Q: What does HSE06@PBE give for HgGa2S4 (Ama2) (+2.4% biaxial strain in the (001) plane, other dimensions held)?
A: The theoretical band gap is 1.57 eV.
In the lab, unstrained HgGa2S4 (I-4) shows a band gap of 2.84 eV (300 K, same data interpreted as direct gap, unpolarized, optical measurements).